Simulation summary

Task: estimate the HSE06 hybrid DFT result for Sn2Cd3SeTe4 (I4mm) (at the lattice parameters of Pb3Sn2SeTe4) (remark: doubtful: a control may not isolate what it is meant to, or may not be quite as described).
Answer: density of states within about 0.2 eV of the Fermi energy 0.106 states/eV per atom

Q: What does DFT (PBEsol) give for ordered Ta1.5Nb0.5Rh2In (Amm2) ((010)-plane biaxial strain: -0.8%)?
A: The density of states within about 0.2 eV of the Fermi energy is 0.839 states/eV per atom, the strain energy is 1.812 meV atom⁻¹ and the mean in-plane normal stress in the tension-positive convention is -2.118 GPa.

Task: estimate the rMS-RPBEl result for In3Ti2La (P4/mmm).
Answer: density of states within about 0.2 eV of the Fermi energy 0.754 states/eV per atom, spin polarisation near the Fermi level 10.69 % and largest atomic spin magnetic moment 0.858 Bohr magnetons

Task: estimate the mTASK result for BaVNiP2 (I-4m2).
Answer: density of states within about 0.2 eV of the Fermi energy 0.312 states/eV per atom, spin polarisation near the Fermi level 16.29 % and largest atomic spin magnetic moment 1.791 Bohr magnetons

Task: estimate the r2SCAN meta-GGA result for Al3GaN3As (R3m).
Answer: density of states within about 0.2 eV of the Fermi energy 0.148 states/eV per atom

Task: estimate the r²SCAN-L result for PdNb2Si2 (Immm) (under uniaxial strain of +1.5% in the [100] direction).
Answer: density of states within about 0.2 eV of the Fermi energy 0.332 states/eV per atom, strain energy 2.182 meV atom⁻¹ and uniaxial stress σ (positive in tension) 3.155 GPa

Task: estimate the DFT (PBEsol) result for ZrNi2P2 (I4/mmm).
Answer: density of states within about 0.2 eV of the Fermi energy 0.378 states/eV per atom, intraband plasma frequency ωp (isotropic average) 4.131 eV, free-carrier plasma energy in the ab plane 4.101 eV, ħω_p,c 4.189 eV, product of resistivity and electron mean free path, averaged over directions 14.04 10⁻¹⁶ Ω m² and resistivity–mean free path product in the basal plane 14.65 10⁻¹⁶ Ω m²

Q: What does HSE03 give for AgTiHf (P4/nmm)?
A: The density of states within about 0.2 eV of the Fermi energy is 0.520 states/eV per atom.

Task: estimate the r²SCAN+rVV10 result for SnZrSe3Te (P3m1).
Answer: density of states within about 0.2 eV of the Fermi energy 0.173 states/eV per atom

Task: estimate the optPBE-vdW result for Al2Zn2La (P4/mmm) (at the lattice parameters of SrZn2Al2).
Answer: density of states within about 0.2 eV of the Fermi energy 0.304 states/eV per atom

Task: estimate the OFR2 result for BaSrPtBr (P21/m) (on the lattice of BaSrPtI).
Answer: density of states within about 0.2 eV of the Fermi energy 0.410 states/eV per atom

Task: estimate the HISS result for PtZr2Ti (Ama2) (at the lattice parameters of TiNb2Pt).
Answer: density of states within about 0.2 eV of the Fermi energy 0.603 states/eV per atom